First-principles data

Crystal, System, Functional, Remark, Result
slab of Ge(111) whose top-layer atoms are each capped with one H, "etch step (*Ge)GeCl3 + HF(g) → *GeH + GeCl3F(g) (HF breaking the last Ge-Ge back bond), 1.25 nm² cell", RPBE//r2SCAN+rVV10, r2SCAN+rVV10 missed its lab check on barriers, activation barrier (from the adsorbed state) 2.23 eV; transition-state energy (relative to the separated reactants) 2.19 eV; reverse barrier (from the adsorbed products) 2.01 eV
β-Si3N4(0001) surface with 6.0 NH2/nm² and 6.0 NH/nm², "reaction N-SiH3* + N2H4 → N-SiH2(NHNH2)* + H2 (co-reactant's ligand exchange; following N-H* + SiH3(NiPr2) → N-SiH3* + HNiPr2; the grafted Si is bonded to one NH of the surface), 1.50 nm² cell", HSE06-D3(BJ)//r2SCAN+rVV10, r2SCAN+rVV10 missed its lab check on barriers; a higher saddle may lie on the way; the saddle covers only a later part of the step, activation barrier (from the adsorbed state) 1.34 eV; transition-state energy (relative to the separated reactants) 0.91 eV
α-cristobalite SiO2(101) with 4.9 single silanols per nm², "reaction O-H* + WCl6 → O-WCl5* + HCl (first ligand exchange), 1.63 nm² cell", HSE06-D3(BJ)//r2SCAN+rVV10 with a ωB97M-V cluster correction, r2SCAN+rVV10 missed its lab check on barriers; a lower path may exist, "activation barrier (largest rise from a minimum to a saddle) 0.67 eV; transition-state energy (relative to the separated reactants) 0.03 eV; reverse barrier (largest rise from a minimum to a saddle) 1.18 eV; overall barrier (largest rise from any state to a later one, desorption included) 0.67 eV"
Si(111) whose top-layer Si atoms each carry one H, "etch step (*Si)GeCl3 + Cl(g) → *Si• + GeCl4(g) (Cl• breaking the last Ge-Si back bond, from the Ge side), 1.15 nm² cell", HSE06-D3(BJ)//r2SCAN+rVV10, this method missed its lab check on barriers; its electronic state is in doubt; semilocal DFT tends to lower or remove radicals' barriers, activation barrier (from the adsorbed state) 0.45 eV; reverse barrier (from the adsorbed products) 1.39 eV
3C-SiC(001)-2×1 with H on all other surface sites, "reaction B(CH3)3(g) → B(CH3)2* + CH3* (dissociative adsorption) at the two atoms of one dimer (bare Si and bare Si), 1.52 nm² cell", rev-vdW-DF2//r2SCAN+rVV10, r2SCAN+rVV10 missed its lab check on barriers; a lower path may exist, activation barrier (from the adsorbed state) 0.14 eV; transition-state energy (relative to the separated reactants) -0.38 eV; reverse barrier (from an intermediate) 2.02 eV; overall barrier (largest rise from any state to a later one) 0.14 eV
adsorbate-free rutile GeO2(110), "etch step CHF3(g) → CHF2 (on 1 O) + F (on 1 Ge) (CHF3 breaking its C-F bond), 1.07 nm² cell", HSE06-D3(BJ)//r2SCAN+rVV10, not checked against measurements; a lower path may exist; sensitive to the slab's thickness, activation barrier (from the adsorbed state) 1.32 eV; transition-state energy (relative to the separated reactants) 0.82 eV; reverse barrier 2.35 eV; overall barrier (largest rise from any state to a later one) 1.32 eV
dimerized Si0.5Ge0.5(100)-(2×1) with all dimer atoms singly capped by chlorine, "etch step (*GeCl)(*Si)2SiCl + HCl(g) → (*GeCl)(*Si)SiCl2 + *SiH (HCl breaking the Si-Si back bond), at the Si that starts bonded to Cl at 2.05, Si at 2.34, Si at 2.36 and Ge at 2.47 Å, whose 2.36 Å bond breaks, 1.22 nm² cell", HSE06-D3(BJ)//r2SCAN+rVV10 with a ωB97M-V cluster correction, r2SCAN+rVV10 missed its lab check on barriers; one random arrangement of the alloy, activation barrier (from the adsorbed state) 1.82 eV; transition-state energy (relative to the separated reactants) 1.66 eV; reverse barrier 1.77 eV; overall barrier (largest rise from any state to a later one) 1.82 eV
"surface-fluorinated α-Al2O3(0001), 10.2 F nm⁻²", "ligand transfer F* + HCOOH → HCOO* + HF, which hands HCOO to a top Al atom (originally bonded to 2 O and 2 F), 1.37 nm² cell", rev-vdW-DF2//r2SCAN+rVV10, r2SCAN+rVV10 missed its lab check on barriers; a lower path may exist; the starting site has a lower form, "activation barrier (from the adsorbed state) 1.21 eV; transition-state energy (relative to the separated reactants) -0.28 eV; reverse barrier (from the adsorbed products) 0.77 eV; overall barrier (largest rise from any state to a later one, desorption included) 1.28 eV"
clean GaN(10-10), "reaction SiH2Cl2(g) → SiH2Cl* + Cl* (dissociative adsorption; SiH2Cl goes to the Ga atom and Cl to the N atom) at two top atoms that face each other across a trough (bare Ga and bare N), 1.32 nm² cell", rev-vdW-DF2//r2SCAN+rVV10, r2SCAN+rVV10 missed its lab check on barriers; a lower path may exist, activation barrier (from the adsorbed state) 2.49 eV; transition-state energy (relative to the separated reactants) 1.89 eV; reverse barrier 0.80 eV; overall barrier (largest rise from any state to a later one) 2.49 eV
"amorphous Si2N2O with 1.7 NH2, 3.4 OH and 3.4 NH per nm²", "etch step (*NH)2(*O)Si(OH) + HCl(g) → (*NH)2(*O)SiCl + H2O(g) (HCl replacing OH), at the Si that starts bonded to O at 1.62, O at 1.66, N at 1.70 and N at 1.73 Å, whose 1.62 Å bond breaks, 1.18 nm² cell", r2SCAN+rVV10, "this method missed its lab check on barriers; a proton is already shared or passed in the adsorbed state; its edge-sharing tetrahedra may be unusually reactive; one patch of a glass that a learned potential made; one site of one small amorphous model; the surface is metastable, as it has a lower form", activation barrier (from the adsorbed state) 1.69 eV
otherwise clean AlN(10-10), "reaction OH* → O* + H* (decomposition of an adsorbed fragment; the group's H moves to a surface N atom that is three or more bonds from its site, and its O atom bonds to a surface Al atom that is two bonds from its site) at two bonded surface atoms (Al-OH and N-H), 1.23 nm² cell", HSE06-D3(BJ)//r2SCAN+rVV10, r2SCAN+rVV10 missed its lab check on barriers, activation barrier 1.37 eV; reverse barrier 1.15 eV
"zinc-blende ZnS(110), with one H2S for each top Zn, a third of them split into SH and H", "etch step *Zn + *SH + HCl(g) + H2O(g) → *Zn-Cl + H2O(g) + H2S(g) (HCl turning SH into H2S, with H2O as the proton's relay), 1.22 nm² cell", HSE06-D3(BJ)//r2SCAN+rVV10, not checked against measurements; the reference surface relaxed to a lower form, activation barrier (from the adsorbed state) 0.66 eV; transition-state energy (relative to the separated reactants) -0.29 eV; reverse barrier (from an intermediate) 0.12 eV